Computed values

We ran r2SCAN on Co diffusion along the (11-23)[1-100] symmetric tilt grain boundary in hcp Ru (remark: this method missed its lab check) and found that its ΔE_seg (reference: most stable solute site in bulk Ru, negative = segregation favored) is -0.38 eV.